Calculations on monoclinic Gd$_{3}$Au$_{4}$Al$_{2}$ (C2/m) with r²SCAN yield a mean atoms-in-molecules (AIM) basin volume for Gd of 17.7 Å3, a mean atoms-in-molecules (AIM) basin volume for Au of 30.1 Å3 and a mean atoms-in-molecules (AIM) basin volume for Al of 10.5 Å3.
Calculations on tetragonal Pt$_{6}$InAl (P4/mmm) with r²SCAN yield an atomic volume of 15.4 Å³ per atom.